{"compound": "defect complex of W_Ga and H near the interface of amorphous SiO₂ on amorphous InGaZnO₄", "system": "at a depth of 6.1 Å in amorphous InGaZnO₄ from interface 1", "method": "HSE06 hybrid DFT", "remark": "one site in one model; includes a wider rearrangement of the stack; an unsure charge correction; the passivant doesn't stay bonded at the defect; not checked against measurements", "defect passivation energy, H₂ molecule reference, mid-gap Fermi level of amorphous InGaZnO₄ (negative = energy released) [eV]": -1.57}
{"compound": "Co(0001) (clean surface)", "system": "ordered monolayer of the carboxylic acid C3H6O2 (R-COOH → RCOO* + ½ H2, R = ethyl), 3.81 × 10¹⁴ molecules/cm², 1 per cell", "method": "optB88-vdW on rev-vdW-DF2 geometries", "remark": "this kind of calculation missed its lab check; such changes were mostly too negative; noisy by about 0.05 eV", "work function change upon coating [eV]": -1.36}
{"compound": "conversion of adsorbed MoO₂Br₂ and adsorbed boron into adsorbed MoO₂Br and adsorbed BBr on Mo(110)", "method": "harmonic transition-state theory on optB88-vdW//rev-vdW-DF2", "remark": "the same calculation in rev-vdW-DF2 missed its lab check on barriers", "log10 of the forward rate constant in site⁻¹ s⁻¹ at 200 °C and unit coverages": 1.8, "log10 of the forward rate constant in site⁻¹ s⁻¹ at 300 °C and unit coverages": 3.7, "log10 of the forward rate constant in site⁻¹ s⁻¹ at 400 °C and unit coverages": 5.1, "lg(k_rev/s⁻¹) at 300 °C, site-normalised, unit coverages": 8.7}
{"compound": "the reaction Ru(C2H5)Cp(CO)2(g) + 2/5 chd(g) → Ru(s) + 14/15 C6H6(g) + 19/10 C2H4(g) + 2 CO(g)", "system": "chd: 1,3-cyclohexadiene", "method": "RPBE//rev-vdW-DF2", "remark": "this method missed its lab check, putting depositions too far uphill", "ΔE_rxn (electronic) [eV]": 1.57, "free energy change of the reaction at 200 °C, 1 bar of each gas [eV]": -1.08, "free energy change of the reaction at 300 °C, 1 bar of each gas [eV]": -1.58, "free energy change of the reaction at 400 °C, 1 bar of each gas [eV]": -2.08}
{"compound": "gaseous RhS2", "system": "name: rhodium disulfide", "method": "B2GP-PLYP-D3(BJ)//ωB97X-D3(BJ)", "remark": "not checked against measurements; a ground state's spin is unsure; lacks the spin-orbit correction", "vertical electron detachment energy of the anion [eV]": 3.41}
{"compound": "bare Ir(111)", "system": "Cl atom (bonded to 3 Ir of the surface) of the adsorbed product of the step AlCl3 → AlCl2* + Cl*, coverage 0.98 per nm²", "method": "RPBE ΔSCF on r2SCAN+rVV10 geometries", "remark": "not checked against measurements; the product may have lower forms", "Cl 2p3/2 XPS chemical shift referenced to Cl bonded to Al in the free AlCl₃ molecule after addition of the adsorbate-free surface's work function [eV]": -2.16}
{"compound": "the gas-phase dissociation SnF2(OH) → SnF(OH) + F", "method": "r2SCAN-D4//ωB97X-D3(BJ)", "remark": "not checked against measurements", "dissociation energy at 0 K [eV]": 2.90}
{"compound": "monoclinic ZrO2", "space_group": "P21/c", "system": "interstitial C, charge +1, spin 1/2, about C1 symmetry, nucleus: O with 1 C at 1.40 Å and 3 Zr at 2.19 to 2.41 Å, 1.4 Å from the atom with the most spin", "method": "HSE06 hybrid DFT", "remark": "this charge is never the stable one", "isotropic part of the ¹⁷O hyperfine tensor [MHz]": -16.9, "oxygen-17 anisotropic hyperfine constant b, defined by A∥ = a + 2b [MHz]": -15.5, "¹⁷O quadrupole coupling constant [MHz]": -6.89, "EFG asymmetry (Vxx − Vyy)/Vzz": 0.59, "atomic spin population (Voronoi partitioning) [electrons]": 0.093, "s-projected spin magnetization within the atom's PAW sphere [electrons]": 0.002}
{"compound": "reaction 2 Al(CH3CH(CH2)CH3)3(g) + 1/2 [RhCl(PF3)2]2(g) → RhAl(s) + Al(CH3CH(CH2)CH3)2Cl(g) + 4 CH3C(CH2)CH3(g) + 2 PF3(g) + 2 H2(g)", "method": "ωB97M(2) with measured sublimation enthalpies and rev-vdW-DF2's formation energy of the solid", "remark": "the same calculation in ωB97M-V missed its lab check", "ΔH(298 K) of reaction [eV]": 0.46}
{"compound": "gas-phase ion-pair formation e⁻ + TaMeCl3 → TaCl3⁺ + CH3⁻ + e⁻", "method": "PBE0-D3(BJ)//ωB97X-D3(BJ)", "remark": "not checked against measurements", "thermodynamic threshold energy at 0 K [eV]": 10.46}
{"compound": "diamond cubic Si", "space_group": "Fd-3m", "system": "I on Si's site", "method": "r2SCAN meta-GGA", "d_min(I–Si), q = +2 [Å]": 2.70, "iodine displacement from the lattice site in the +2 charge state [Å]": 0.05, "d_min(I–Si), q = 0 [Å]": 2.69, "iodine displacement from the lattice site in the 0 charge state [Å]": 0.38}
{"compound": "PtAl", "space_group": "No. 198", "method": "RPBE on rescaled r2SCAN geometries", "remark": "not checked against measurements", "area-normalised bulk conductance in the ballistic limit ([001] direction, 300 K) [×10¹⁵ S/m²]": 0.232}
{"compound": "gas-phase dissociative ionization e⁻ + TeMe(NHMe) → Te(NHMe)⁺ + CH3 + 2 e⁻", "method": "CCSD(T)//ωB97X-D3(BJ)", "remark": "not checked against measurements; a ground state's spin is unsure", "thermodynamic threshold energy at 0 K [eV]": 9.81}
{"compound": "Me-amd loss from adsorbed Al(Me-amd)(C₂H₅)₂, giving Al(C₂H₅)₂* + Me-amd*, on Al/Sc-terminated Al₃Sc(111)", "system": "Me-amd: N,N'-dimethylacetamidinate", "method": "harmonic transition-state theory on RPBE//rev-vdW-DF2", "remark": "the reactant is unbound in this method, so this means little", "200 °C forward rate constant, log10(k/s⁻¹)": 12.1, "300 °C forward rate constant, log10(k/s⁻¹)": 12.3, "400 °C forward rate constant, log10(k/s⁻¹)": 12.4}
{"compound": "alpha-quartz silicon dioxide", "system": "nearest-neighbor V_Si–V_O pair, N↑ − N↓ equivalent to 0 μB at q = +2 and 1 μB at q = +1, higher-lying local minimum at q = +2", "method": "HSE06 hybrid DFT", "remark": "a lower electronic state was found; it has rearranged away from the named sites; one charge is never the lowest (negative U); an unsure charge correction; one vibration describes it poorly; such values missed their lab check", "effective vibrational quantum ħΩ at charge +2 along the generalized coordinate Q between charge states +2 and +1 [meV]": 48, "Huang–Rhys factor in charge state +1, starting from the geometry of charge state +2": 110, "effective vibrational quantum ħΩ at charge +1 along the generalized coordinate Q between charge states +2 and +1 [meV]": 35}
{"compound": "BN", "space_group": "F-43m", "system": "Ru on B's site, charge +1, no free-carrier scattering, 1e20 defects/cm³", "method": "r2SCAN + T-matrix and Boltzmann transport", "remark": "this method missed its lab check on dopants that give free carriers", "average mass-only phonon-defect scattering rate at 3 THz [ns⁻¹]": 1.7, "average mass-only phonon-defect scattering rate at 4 THz [ns⁻¹]": 7.8, "average mass-only phonon-defect scattering rate at 6 THz [ns⁻¹]": 210, "average mass-only phonon-defect scattering rate at 8 THz [ns⁻¹]": 450, "average mass-only phonon-defect scattering rate at 12 THz [ns⁻¹]": 74, "average mass-only phonon-defect scattering rate at 16 THz [ns⁻¹]": 59}
{"compound": "gas-phase dissociative ionization e⁻ + BCl(OiPr) → B(OiPr) + Cl⁺ + 2 e⁻", "method": "r2SCAN-D4//ωB97X-D3(BJ)", "remark": "not checked against measurements", "thermodynamic threshold energy at 0 K [eV]": 16.57}
{"compound": "otherwise H-covered 3C-SiC(001)-2×1", "system": "band of the C-H stretch of CH bonded to C and Si (2 modes per cell) at the reacting site after the step C2H2(g) → C2H2* (at the two atoms of one dimer (bare Si and bare Si)), A_cell = 1.5 nm²", "method": "r2SCAN+rVV10", "remark": "not checked against measurements; the product may have lower forms", "integrated IR absorption intensity per cell, polarised along the surface normal [km/mol]": 21}
{"compound": "(Mg, Si)-codoped w-GaN with Mg on 8.33% and Si on 8.33% of cation sites", "system": "(0001) film, in-plane biaxial strain 0%, a single quasi-random Ga₄₀Mg₄Si₄N₄₈ configuration", "method": "DFT-LDA", "remark": "not checked against measurements", "lattice constant a [Å]": 3.146, "unit-cell dimension along the c axis [Å]": 5.127}
{"compound": "Ti5Si3", "space_group": "P63/mcm", "system": "randomly placed Ti atoms on Si sites, 6.2 per 100 lattice sites, or 17% of the Si sites", "method": "GGA-PBEsol", "root mean square deviation (RMSD) of atomic positions from the lattice sites [Å]": 0.11, "largest principal strain against the perfect crystal at equal volume (in any cell, uncertain by up to 2 points) [%]": 0.7}
{"compound": "gas-phase reaction HfCp2Cl2 + cyclo[NHSiH2NHSiH2] → Hf(cyclo[NSiH2NHSiH2])Cp2Cl + HCl", "system": "second reactant: a molecular model of a silazane ring of two Si; surface modeled: silicon nitride", "method": "PBE0-D3(BJ)//ωB97X-D3(BJ)", "remark": "not checked against measurements; a structure keeps a stray imaginary mode", "heat of reaction ΔH at 298 K [kJ mol⁻¹]": 66.3}
{"compound": "oxygen vacancy in a stack of a-HfO₂ between two Ti₃AlC(001) electrodes", "system": "4-fold Hf-coordinated site in a-HfO₂, 7.0 Å from the electrode's outermost plane at interface 1, 7.2×10¹³ cm⁻²", "method": "LAK", "remark": "one site in one model", "q at EF of the electrode [e]": 0.00, "defect-to-electrode electron transfer (Bader charge analysis)": -0.02}
{"compound": "gaseous B(OH)", "system": "name: hydroxoboron", "method": "CCSD(T)//ωB97X-D3(BJ)", "remark": "not checked against measurements", "vertical ionisation energy (VIE) [eV]": 9.98, "IE_ad [eV]": 9.76}
{"compound": "β-silicon nitride", "space_group": "No. 176", "system": "nearest-neighbor V_N–Hf_Si pair, charge +1, on the N site with 3 Si at 1.73 Å, atom: Hf with 4 N at 1.98 to 2.67 Å, part of the defect", "method": "HSE06 ΔSCF on r2SCAN geometries", "remark": "such values missed their lab check, which had only other elements; the frozen core may make Hf's shifts 10 to 20% too large", "Hf 4f binding energy minus that of hafnium substituting for silicon in charge state 0 [eV]": 1.13}
{"compound": "the gas-phase dissociative electron attachment e⁻ + BFBr → BF + Br⁻", "method": "PBE0-D3(BJ)//ωB97X-D3(BJ)", "remark": "not checked against measurements", "thermodynamic threshold energy at 0 K [eV]": -0.86}
{"compound": "freestanding (0001)-oriented α-Al₂O₃ (corundum structure, R3̄c) film 5 cation layers thick", "system": "4.8 x 4.8 x 13.0 Å reference cell for hkl, uncovered surfaces", "method": "r2SCAN+rVV10", "remark": "this method missed its lab check", "expansion (+) or contraction (−) of the 1–2 cation layer spacing relative to bulk (numbering starts at the outermost layer, both faces averaged) [%]": -20.7, "expansion (+) or contraction (−) of the 2–3 cation layer spacing relative to bulk (numbering starts at the outermost layer, both faces averaged) [%]": 3.8}
{"compound": "amorphous TiO₂ with 4.1 OH/nm²", "system": "reaction MoO2(acac)2 → MoO2(acac)* + acac* (MoO2(acac)2 = bis(acetylacetonato)dioxomolybdenum), slab cell with a surface area of 1.46 nm²", "method": "optB88-vdW//r2SCAN+rVV10", "remark": "r2SCAN+rVV10 missed its lab check on barriers; a higher saddle may lie on the way; a lower, reacted state exists; an unconfirmed saddle; one patch of a glass that a learned potential made", "barrier height measured from the adsorbed state [eV]": 0.71}
{"compound": "amorphous HfO₂ network", "system": "reaction Hf-O + HCl → Hf-Cl + H-O of one molecule with one Hf-O bond, attack at the Hf of one HfO7 unit, on a typical 2.12 Å bond whose leaving O is shared by 4 Hf at 97°, 103° and 104° to it", "method": "PBE0-D3(BJ) on r2SCAN+rVV10 geometries", "remark": "the same calculation in r2SCAN+rVV10 missed its lab check on reaction energies; a learned potential made the glass; other bonds change too; the search is unsure in glasses with a metal; the molecule falls apart with no barrier; the attacked bond doesn't fully break; includes a lasting rearrangement of the glass", "product-state energy with the free molecule plus empty glass as the zero of energy (negative = more stable) [eV]": 1.76}
{"compound": "RhSi", "space_group": "Pnma", "system": "Ti on Rh's site", "method": "r2SCAN meta-GGA", "point-defect relaxation volume from a 192-site supercell calculation [Å³]": 4.2, "nearest defect atom–Si distance [Å]": 2.52, "off-center displacement of the Ti defect atom [Å]": 0.10, "net atomic charge of the Ti defect atom from Bader analysis [e]": 1.41}
{"compound": "rhombohedral indium monoselenide", "system": "C_Se defect, Wyckoff 3a site, 3-fold coordinated by In, mean neighbour distance 2.65 Å", "method": "r2SCAN+rVV10 with HSE06 band edges", "remark": "a further charge may be stable", "max. stable charge state q [e]": 0.00, "lowest charge state that is stable [e]": -1}
{"compound": "NaCl-type Al₀.₆₇Sc₀.₃₃N with In substituting 16.7% of the cations", "system": "stress-free, Al₂₄Sc₁₆In₈N₄₈ SQS supercell, one configuration", "method": "GGA-PBEsol", "remark": "the same calculation in r2SCAN+rVV10 missed its lab check", "energy relative to the wurtzite phase [meV per formula unit]": 113.0}
{"compound": "alpha-gallium(III) nitride", "system": "Wᵢ defect, N↑ − N↓ equivalent to 0 μB at q = +6 and 1 μB at q = +5, higher-lying local minimum at q = +5", "method": "r2SCAN meta-GGA", "remark": "the same atoms are lower as another defect; an unsure charge correction; one charge would lose its carrier to a band; such values missed their lab check", "free-to-bound emission linewidth at 0 K (electron capture in charge state +6) [eV]": 0.35}